Simulation summary

Within r2SCAN shifted to the HSE06 gap, Rb$_{2}$ZrSi$_{2}$O$_{7}$ (space group P2$_{1}$/m) is found to have a refractive index at 589 nm in a direction 29° from the a axis of 1.69, a b-axis refractive index at 589 nm of 1.72 and a n (λ = 589 nm, E at 47° to c) of 1.73.

Within r2SCAN shifted to the HSE06 gap, In5S5Cl (space group P21/m) is found to have a b-axis refractive index at 589 nm of 2.81, an index of refraction at 589 nm almost perpendicular to the ab-plane of 2.85 and a refractive index at 589 nm in a direction 4° from the a axis of 3.06.

Within r2SCAN shifted to the HSE06 gap, SrYF$_{5}$ (space group C2/c) is found to have a refractive index at 589 nm in a direction 40° from the a axis of 1.51, a n (λ = 589 nm, E at 43° to c) of 1.53 and a b-axis refractive index at 589 nm of 1.53.

Within r2SCAN shifted to the HSE06 gap, InCrO$_{4}$Cl (space group C2/m) is found to have a refractive index at 589 nm in a direction 21° from the a axis of 2.06, a b-axis refractive index at 589 nm of 2.07 and a n (λ = 589 nm, E at 48° to c) of 2.10.

Ca$_{2}$NiAsO$_{6}$ (space group P2$_{1}$/m) was studied in r2SCAN+U shifted to the HSE06 gap, where its b-axis refractive index at 589 nm equals 1.26, its refractive index at 589 nm in a direction 41° from the a axis equals 2.02 and its n (λ = 589 nm, E at 38° to c) equals 2.20.

Ag$_{3}$InGa$_{8}$Se$_{14}$ (space group Cm) was studied in r2SCAN+rVV10 shifted to the HSE06 gap, where its index of refraction at 589 nm almost perpendicular to the ab-plane equals 2.89, its b-axis refractive index at 589 nm equals 2.90 and its refractive index at 589 nm in a direction 6° from the a axis equals 2.92.

Na$_{3}$Sr$_{2}$PaO$_{6}$ (space group C2/m) was studied in r2SCAN shifted to the HSE06 gap, where its n(589 nm, E ⊥ ab) equals 1.75, its index of refraction for a-polarized light (589 nm) equals 1.81 and its b-axis refractive index at 589 nm equals 1.81.

Rh$_{2}$O$_{3}$ (space group Pbcn) was studied in r2SCAN shifted to the HSE06 gap, where its index of refraction for a-polarized light (589 nm) equals 3.43, its b-axis refractive index at 589 nm equals 3.67 and its RI at 589 nm (along c) equals 3.79.

Ra$_{2}$OIF (space group C2/m) was studied in r2SCAN+rVV10 shifted to the HSE06 gap, where its refractive index at 589 nm in a direction 16° from the a axis equals 1.86, its n (λ = 589 nm, E at 46° to c) equals 1.89 and its b-axis refractive index at 589 nm equals 1.89.

Within r2SCAN+rVV10 shifted to the HSE06 gap, LaAsO3 (space group R-3m) is found to have a n(E ⊥ c) at 589 nm of 1.92 and a RI at 589 nm (along c) of 1.86.

Cs$_{2}$HgCl$_{2}$F$_{2}$ (space group I4/mmm) was studied in r2SCAN+rVV10 shifted to the HSE06 gap, where its n(E ⊥ c) at 589 nm equals 1.69 and its RI at 589 nm (along c) equals 1.81.

SnP$_{2}$O$_{6}$F$_{2}$ (space group P$\bar{3}$) was studied in r2SCAN+rVV10 shifted to the HSE06 gap, where its n(E ⊥ c) at 589 nm equals 1.58 and its RI at 589 nm (along c) equals 1.54.

CaLaPuO$_{6}$ (space group P$\bar{3}$1c) was studied in r2SCAN shifted to the HSE06 gap, where its n(E ⊥ c) at 589 nm equals 2.29 and its RI at 589 nm (along c) equals 2.20.

Bi$_{2}$SnSe$_{4}$ (space group Cmcm) was studied in r2SCAN+rVV10 shifted to the HSE06 gap, where its index of refraction for a-polarized light (589 nm) equals 6.20, its b-axis refractive index at 589 nm equals 5.97 and its RI at 589 nm (along c) equals 4.92.

Ba$_{3}$MnThS$_{6}$ (space group R$\bar{3}$c) was studied in r2SCAN+rVV10 shifted to the HSE06 gap, where its n(E ⊥ c) at 589 nm equals 2.39 and its RI at 589 nm (along c) equals 2.51.

Within r2SCAN+rVV10 shifted to the HSE06 gap, Sr$_{2}$SnSe$_{3}$ (space group P$\bar{3}$m1) is found to have a n(E ⊥ c) at 589 nm of 3.00 and a RI at 589 nm (along c) of 2.96.